Calculated properties

Calculations on one neon atom on suspended graphene containing a single carbon vacancy (saddle-point configuration for penetration) with HSE06-D3(BJ) on r²SCAN+rVV10 geometries (remark: a lower path may be missing) yield a net spin magnetisation of 2 Bohr magnetons, a μ_anti,max (PAW sphere) of 0.22 Bohr magnetons and a largest absolute atomic moment inside the PAW augmentation sphere of 0.63 Bohr magnetons.
Calculations on interstitial H close to the interface between an h-BN overlayer and monolayer WSe2 (interface 2, 0.5 Å deep in monolayer WSe2, binds 1 N when in charge state +1 and 1 B when in charge state -1) with HSE06+D3(BJ) (remark: one site in one model) yield a total spin magnetic moment (q = -1) of 0.00 Bohr magnetons, a length of the shortest bond formed by the H atom, with B, charge state -1 of 1.270 Å and a Q(H) from IAO analysis, charge state -1 of -0.13 e.